DFT results

Compound; Space group; System; Theory; Remark; Result
La₇Ni₁₆; Fmm2; substitutional cobalt on the nickel site (Co_Ni) (6-fold site), sublattice concentration 1/32; r2SCAN meta-GGA; -; "lattice constant a 10.27 Å; lattice constant b 10.29 Å; lattice constant c 14.35 Å; mean distance from the doped site to its 6 nearest neighbours 2.477 Å; change in volume per atom -0.139 %"
CaLaSe₂; I4₁/amd; neutral calcium monovacancy (V_Ca), pure-element reservoirs, 32-atom supercell; GGA-PBEsol; -; defect formation energy 2.2 eV
Mg₃Y₃PtCuZn; P3; neutral yttrium-on-magnesium antisite defect (Y_Mg), pure-element reservoirs, 27-atom supercell; r2SCAN meta-GGA; -; defect formation energy 0.5 eV
NbAu; Cmme; (100) surface, 7.2 Å film; MS-PBEl; -; work function 4.3 eV
TaSi₂C₃; I-4m2; -; PET-OMAD-S (machine-learned potential); -; energy of formation 0.0 eV per atom
In₂Ga₂Se₃Te; -; 2D sheet; HSE06 hybrid DFT; doubtful; ionization potential 6.4 eV
K₂SnZrSe₄; P2/m; neutral selenium monovacancy (V_Se) (next to 3 K, 1 Sn and 2 Zr), simulation box of 32 atoms; vdW-DF2; doubtful: the moment doesn't fit the electron count, so bands are partly filled on this k-mesh; "net spin moment of the cell 0.930 μB; largest spin moment on one atom 0.125 μB"
PdCuZnAl; P4mm; (110) surface, 6.4 Å film; HSE06 hybrid DFT; -; work function 4.6 eV
Ru₄Rh₃Ni; P-6m2; substitutional iron on the rhodium site (Fe_Rh) (next to 6 Rh and 6 Ru), 8.33% Fe doping; GGA-PBEsol; -; "lattice constant a 2.677 Å; lattice constant c 16.81 Å; mean distance from the doped site to its 12 nearest neighbours 2.657 Å; change in volume per atom -0.499 %"
Ti₂Cr₂AlGa₁₁; Fmm2; -; GGA-PBEsol; -; "density of states within about 0.4 eV of the Fermi level 0.405 states/eV per atom; spin polarisation near the Fermi level 4.12 %; largest spin moment on one atom 1.866 μB; energy of mixing from TiCrAl6 and TiCrGa6 in the P4/mmm structure -3.984 meV/atom"
HfFe2Ge; Fm-3m; neutral Hf vacancy, 32-atom cell; r2SCAN meta-GGA; doubtful: the run may have ended in a false, metastable or unconverged electronic or spin state; "mean outward shift of the defect site's first shell of neighbours -0.408 Å; largest shift of a host atom 0.408 Å"
Pb₄SnS₅; C2/m; neutral sulfur interstitial (Sᵢ), pure-element reservoirs, 30-atom supercell; vdW-DF3-opt1; doubtful: it includes the strain energy of another functional's geometry; defect formation energy 1.3 eV